DFT results

compound	symmetry	functional	calculated energy gap [eV]	experimental value
W8GaSc7Sr16O48	P-1	HSE	1.01	-
Ge3Te2Se	P-3m1	evGW0	0.40	-
ZrMnPt6	Fm-3m	r²SCAN	0.00	-
Ga2BiSe4	P4/nnc	HSE	2.81	-
epsilon-Sn2Au	-	r2SCAN+rVV10	0.00	band gap 0 eV (a metal, no gap)
CuV72Ge23N24	Fmm2	r²SCAN	0.00	-
ZnHf4N3	P63/mmc	r2SCANh	0.00	-
InScO3	Ibca	DD-r2SCANH with spin-orbit coupling	4.98	-
Nb8SrO14	Pbam	HSE06 with spin-orbit coupling	0.92	-
BaBi4O9	P2/c	HSE	1.93	-
BiCs10AsS8Cl4	Imm2	HSEsol	2.41	-
In20La12O47S	P1	HSE	3.22	-
NbTa15Sr8O48	P1	r2SCANh	4.61	-
CdMgO2	R-3m	r²SCAN	2.06	-
Zn3TeSe2	Cc	HSE	2.28	-
CaNiSi2O6	C2/c	r2SCANh	5.32	-
Be8VSi7As12P4	P1	r²SCAN	0.35	-
Al8Cd8Sb7AsTe8	P1	HSEsol	1.72	-
Ti6Co5Cu	Immm	r²SCAN	0.00	-
V64GeSi31C32	P-6m2	r²SCAN	0.00	-
low-pressure Mg3BN3	-	r2SCANh	2.51	-
Mn3Ba4O10	Cmce	HSE	3.76	-
GaInAg2Te2Se2	C2	HSE	1.12	-
Cd7PbSi8As4P12	P1	r2SCANh	0.43	-